* NbHf₂Te₆ (C2/m), 2D sheet, 1-layer-thick film: DFT (r2SCAN) (remark: doubtful: it includes the strain energy of another functional's geometry) formation energy from the elements -0.77 eV atom⁻¹